According to r2SCAN meta-GGA, Er₃Ru₂Ge₂Si [Cmcm, no. 63] (remark: 4f moments left out) has a net moment of 0.00 μB per atom. At the r2SCAN meta-GGA level, ZnUO₄ [P2₁/c, no. 14] shows a bulk modulus of 123 GPa.